formula; space group; case; functional; average DOS within approximately ±0.4 eV of the Fermi level [states/eV per atom]
BiTaN2S; P-6m2; substitutional Cd impurity at the Bi site, substitution level 1/6; GGA-PBEsol; 0.226